DFT results

## SnZnSe2 (Pmmn)
sX-LDA results
reflectivity at 589 nm: 44.45 %
refractive index at a wavelength of 589 nm: 4.657
refractive index at a wavelength of 193 nm: 1.788
193 nm extinction coefficient: 1.856

## SrNbO3 (R-3c)
TPSS results
reflectivity at 589 nm: 31.03 %
refractive index at a wavelength of 589 nm: 0.354
589 nm extinction coefficient: 0.469
refractive index at a wavelength of 193 nm: 1.565
193 nm extinction coefficient: 1.018

## B₅N₃As₂ (Imm2, No. 44)
GGA-PBEsol results
reflectivity at 589 nm: 23.64 %
589 nm extinction coefficient: 0.265
refractive index at a wavelength of 193 nm: 3.235
193 nm extinction coefficient: 1.877

## Heusler VNi₂Al
r²SCAN results
reflectivity at 589 nm: 51.57 %
589 nm extinction coefficient: 2.280
refractive index at a wavelength of 193 nm: 1.678
193 nm extinction coefficient: 1.927

## Ba₂AuTlO₄ (P4/mmm, No. 123), with the lattice vectors of Ba₂AuInO₄
GGA-PBEsol results
reflectivity at 589 nm: 19.09 %
refractive index at a wavelength of 589 nm: 2.547
589 nm extinction coefficient: 0.100
refractive index at a wavelength of 193 nm: 1.863
193 nm extinction coefficient: 1.090

## cubic perovskite BaNbO₃
TASK results
reflectivity at 589 nm: 77.95 %
refractive index at a wavelength of 589 nm: 0.122
589 nm extinction coefficient: 0.979
refractive index at a wavelength of 193 nm: 2.366
193 nm extinction coefficient: 1.291